First-principles data

With PBEsol, we obtain for the neutral point defect V(Hf) (site 1 of 2) in Hf3 Si1 in I4/mmm (36-atom host supercell) a density of states within about 0.4 eV of the Fermi level of 0.839 states/eV per atom.

With PBEsol, we obtain for the neutral point defect V(C) (site 1 of 2) in C1 Ge1 Si1 in Cm (36-atom simulation cell, with respect to the elemental phases) a defect formation energy of -0.48 eV.

With PET-OMAD-S (machine-learned potential), we obtain for Ag1 Cu4 in I4/mmm a volume of 12.4 Å³/atom.

With PBEsol, we obtain for the neutral point defect V(Ir) in Ge1 Hf1 Ir1 in Pnma (24-atom host supercell) a density of states within about 0.4 eV of the Fermi level of 0.529 states/eV per atom.

Calculations on a sheet of CaBi2O4 in R-3m (1 layer) with HSE06 yield an ionization energy of 5.00 eV.

Calculations on B1 La1 Mn2 Si2 in P4/mmm with PBEsol+DMFT yield a largest lasting moment of a d shell in the paramagnet of 0.753 μB and a largest instantaneous moment of a d shell of 2.005 μB.

With r²SCAN, we obtain for the point defect Pb(Al) (next to 6 Al, 2 Cu and 6 Ru) in Al6 Cu1 Ru5 in C2/m (1/12 substitution) a lattice constant a of 7.416 Å, a lattice constant b of 12.71 Å, a lattice constant c of 4.224 Å, a mean distance from the doped site to its 14 nearest neighbours of 2.836 Å and a change in volume per atom of 3.242 %.

With r²SCAN, we obtain for C1 Mo1 N1 Ta1 in P-3m1 a lattice constant a of 2.935 Å and a lattice constant c of 11.53 Å.

Calculations on the (100) surface of Sr2MnO3F in P4/nmm (3.8 Å film) with r2SCAN+rVV10 (remark: not the ground state) yield an ionization energy of 3.86 eV.

Calculations on a (010) film of GaAlN2 (about 8 Å thick, with In for the outermost Ga) with TASK yield a computed band gap of 2.43 eV.

With MS0, we obtain for the (100) surface plane of In3 Mg2 Y1 in Cmmm (thickness t = 9.0 Å) (remark: doubtful: it includes the strain energy of another functional's geometry) a surface energy of 0.88 J/m2.

With SG4, we obtain for AgAu3In8 in P422 (remark: doubtful) a density of states within about 0.4 eV of the Fermi level of 0.336 states/eV per atom.

With HISS, we obtain for the (001) surface plane of Ag8 Sn1 in I4/mmm (thickness t = 4.1 Å) (remark: doubtful: it includes the strain energy of another functional's geometry) a surface energy of 0.86 J/m2.

With PBEsol, we obtain for Cr2 Pd3 Pt3 in Fmmm a mean distance from Pd to its 12 nearest neighbours of 2.718 Å.

Calculations on Al1 In2 Te4 in I-42m with r²SCAN (remark: doubtful: it relaxed to a cell whose proportions differ from the given one's by over 8%) yield a density of states within about 0.2 eV of the Fermi level of 0.364 states/eV per atom, an elastic constant C11 of 40.36 GPa, an elastic constant C12 of 16.04 GPa, an elastic constant C13 of 16.84 GPa, an elastic constant C33 of 15.87 GPa and an elastic constant C44 of 14.74 GPa.

With PET-OMat-S (machine-learned potential), we obtain for Al3 Ni6 Tl1 Y2 in C2/m a volume of 15.7 Å³/atom.

With rev-vdW-DF2, we obtain for In1 Sb1 Sn1 Te4 in R3m an energy of formation of -0.22 eV/atom.

Calculations on a neutral Cu vacancy in AgCuAl3 in I4mm (45-atom cell) with PBEsol (remark: doubtful) yield a density of states within about 0.4 eV of the Fermi level of 0.341 states/eV per atom.

With PBEsol, we obtain for a neutral As vacancy in SrBeAsH in P3m1 (36-atom cell, from the pure elements) (remark: doubtful) a defect formation energy of 4.30 eV.

With PBEsol, we obtain for Ge substituting for P (next to 1 Al, 2 Ga and 1 In) in InGa4Al3P8 in P-42m (1 in 16) a computed widest gap near the Fermi level of 0.914 eV and a computed gap between filled and empty levels of 0.000 eV.

With HSE06, we obtain for Ba2 Hf1 O14 Sn4 Zr1 in C2 a hole mass (harmonic mean over directions) of 2.020 m_e and an energy of mixing from BaZrSn2O7 and BaHfSn2O7 in the C2 structure of 0.120 meV/atom.

Calculations on the point defect Ni(Pt) in Ba1 Cu1 Pt1 in P-6m2 (1/8 substitution) with HSE06 yield a density of states within about 0.4 eV of the Fermi level of 0.306 states/eV per atom.

With SevenNet-0 (machine-learned potential), we obtain for VFe2C in Pna21 an energy of formation of -0.23 eV/atom.

With HSE06, we obtain for a (010) film of Nb1 P1 Ta2 (around 14 Å in thickness, indices relative to the ordered structure's axes, outermost Nb exchanged for V) a work function of 4.56 eV.

With PBEsol, we obtain for the (001) surface plane of Au1 Pd4 in Immm (thickness t = 20.8 Å) a computed band gap of 0.00 eV.

Calculations on the (010) surface plane of Cd1 Hg1 Mg1 S3 in Imm2 (thickness t = 6.2 Å) with PBEsol yield an electron affinity of 4.16 eV.

Calculations on the (010) surface plane of Br1 Cl2 Li1 Mg1 in P2_1/m (thickness t = 5.6 Å) with r2SCAN+D3(BJ) yield a surface energy of 0.42 J/m2.

With HSE06, we obtain for a sheet of Cl4 K1 O1 Os1 a density of states within about 0.4 eV of the Fermi level of 0.041 states/eV per atom, a spin polarisation near the Fermi level of -77.52 % and a largest spin moment on one atom of 1.282 μB.

Calculations on the neutral point defect O(i) in N8 Nb3 Ta1 Zr4 in Amm2 (32-atom simulation cell, with respect to the elemental phases) with PBEsol yield a defect formation energy of 0.03 eV.

Calculations on a neutral As-on-P antisite (site 2 of 3) in Nb8As3P5 in Cmm2 (32-atom cell, from the pure elements) with r²SCAN yield a defect formation energy of 0.64 eV.

With r2SCAN+D3(BJ), we obtain for a neutral H interstitial in In4Se3S in P3m1 (32-atom cell, from the pure elements) (remark: doubtful: it includes the strain energy of another functional's geometry) a defect formation energy of 1.68 eV.

With PBEsol, we obtain for F substituting for N (site 1 of 3) in Ti4CrC2N3 in R3m (1 in 12) a substitution energy of -0.86 eV.